BaLaNi2P2 in P-3m1 by DFT-r2SCAN -> size of the La NMR quadrupolar coupling C_Q 31.3 MHz, highest La NQR frequency 6.70 MHz, electric field gradient V_zz at Ni 4.77 ×10²¹ V/m², Ni-site field-gradient asymmetry parameter 0.00, size of the Ni NMR quadrupolar coupling C_Q 18.7 MHz, highest Ni NQR frequency 9.33 MHz
NiCoTe2 in Ibam by r2SCAN+rVV10 -> size of the Co NMR quadrupolar coupling C_Q 17.3 MHz, highest Co NQR frequency 3.33 MHz, electric field gradient V_zz at Te -15.8 ×10²¹ V/m², Te-site field-gradient asymmetry parameter 0.07
Li2MnGeCl6 in R3 by r2SCAN+U -> size of the Ge NMR quadrupolar coupling C_Q 1.74 MHz, highest Ge NQR frequency 0.289 MHz
Mg2CoGe in P63/mmc by DFT-r2SCAN -> size of the Co NMR quadrupolar coupling C_Q 3.92 MHz, highest Co NQR frequency 0.839 MHz, electric field gradient V_zz at Ge 16.9 ×10²¹ V/m², Ge-site field-gradient asymmetry parameter 0.00, size of the Ge NMR quadrupolar coupling C_Q 80.0 MHz, highest Ge NQR frequency 13.3 MHz
TiVGeC in P63mc by DFT-r2SCAN -> size of the V NMR quadrupolar coupling C_Q 0.376 MHz, highest V NQR frequency 0.081 MHz, electric field gradient V_zz at Ge -19.7 ×10²¹ V/m², Ge-site field-gradient asymmetry parameter 0.00, size of the Ge NMR quadrupolar coupling C_Q 93.1 MHz, highest Ge NQR frequency 15.5 MHz
KLuCoO3 in Cmcm by r2SCAN+U -> size of the Lu NMR quadrupolar coupling C_Q 1555 MHz, highest Lu NQR frequency 306 MHz, electric field gradient V_zz at Co 9.19 ×10²¹ V/m², Co-site field-gradient asymmetry parameter 0.31, size of the Co NMR quadrupolar coupling C_Q 93.3 MHz, highest Co NQR frequency 19.8 MHz
beta-BaCu2S2 by DFT-r2SCAN -> size of the Cu NMR quadrupolar coupling C_Q 2.57 MHz, highest Cu NQR frequency 1.28 MHz, electric field gradient V_zz at S -0.071 ×10²¹ V/m², S-site field-gradient asymmetry parameter 0.00, size of the S NMR quadrupolar coupling C_Q 0.120 MHz, highest S NQR frequency 0.060 MHz
BaNi(SO4)2 in C2/m by r2SCAN+U -> size of the Ni NMR quadrupolar coupling C_Q 5.62 MHz, highest Ni NQR frequency 2.83 MHz, electric field gradient V_zz at S -0.68 ×10²¹ V/m², S-site field-gradient asymmetry parameter 0.18, size of the S NMR quadrupolar coupling C_Q 1.13 MHz, highest S NQR frequency 0.570 MHz